DFT results

PET-OMat-S (machine-learned potential) predicts that the point defect K_Ba in BaCa2LaAg4 (R-3m) (substituted fraction x = 1/4) has a substitution energy E_sub of 0.88 eV. OFR2 gives ordered Be2Hf0.75Zr0.25 (Fmmm) a near-Fermi-level density of states (DOS, window half-width ≈ 0.4 eV) of 0.588 states/eV per atom. DFT-HSE06 gives Ni substituting for Ru in Sc3Ru2Cu (P4/mmm) (25% Ni) a near-Fermi-level density of states (DOS, window half-width ≈ 0.4 eV) of 0.472 states/eV per atom. SOGGA gives the ordered In0.25Ga0.75P0.25As0.75 (11-20) surface (R3m) (8.1 Å slab) an ionization potential of 4.98 eV.